DFT results

Crystal, Symmetry, Case, Functional, Remark, Result
Hf2InN, R-3m, -, GGA-PBEsol, -, "Drude plasma energy (along c) 4.007 eV; resistivity times mean free path, ρλ (mean over directions) 16.87 10⁻¹⁶ Ω m²; resistivity times mean free path, ρλ (in the basal plane) 16.92 10⁻¹⁶ Ω m²; resistivity times mean free path, ρλ (along c) 16.76 10⁻¹⁶ Ω m²; energy relative to the P63/mmc structure 37.57 meV/atom; Poisson's ratio (Hill average) 0.261"
TiPt4Al, Cmmm, -, PET-MAD-S 1.6 (machine-learned potential), -, lowest optical phonon at the zone centre (negative if imaginary) 66.66 cm⁻¹
Ti2AlN, "P6_3/mmc, hexagonal", under uniaxial strain of -1% in the [1-100] direction, MACE-MPA-0 (machine-learned potential), -, lowest optical phonon at the zone centre (negative if imaginary) 102.2 cm⁻¹
Zr3S5Te, "P3m1, trigonal", -, vdW-DF3-opt1, -, formation energy -1.59 eV per atom
In4Sn3Pb, "C222, orthorhombic", -, GGA-PBEsol, "doubtful: the k-mesh, or the interpolation on it, may be too coarse", lattice constant a 6.809 Å; lattice constant b 9.081 Å; lattice constant c 6.887 Å
TiTaNb, "P3m1, trigonal", -, GGA-PBEsol, -, bulk modulus 167 GPa
SrYZn, "P4/nmm, tetragonal", -, GGA-PBEsol, doubtful, resistivity from phonons at 300 K (in the basal plane) 121.6 μΩ cm; resistivity from phonons at 300 K (along c) 469.0 μΩ cm; electron-phonon coupling constant λ 0.862; electrons' mean free path at 300 K 2.144 nm
SrHOBr, P3m1, -, MACE-MPA-0 (machine-learned potential), -, volume 20.6 Å³ per atom
Zn2CuAl3, P-3m1, -, HSE, -, lowest optical phonon at the zone centre (negative if imaginary) 50.21 cm⁻¹
Sc2RuCo, "P4/mmm, tetragonal", -, r²SCAN, -, resistivity from phonons at 300 K (in the basal plane) 4.866 μΩ cm; resistivity from phonons at 300 K (along c) 4.083 μΩ cm; electron-phonon coupling constant λ 0.121; electrons' mean free path at 300 K 26.96 nm
LaRu2Al2B, P4/mmm, -, r²SCAN, -, formation energy -0.69 eV per atom
TaSiBi, "P4/nmm, tetragonal", -, GGA-PBEsol, -, shear modulus (Hill average) 82.17 GPa; Young's modulus (Hill average) 203.1 GPa; elastic constant C11 216.4 GPa; elastic constant C12 99.37 GPa; elastic constant C13 84.75 GPa; elastic constant C33 188.6 GPa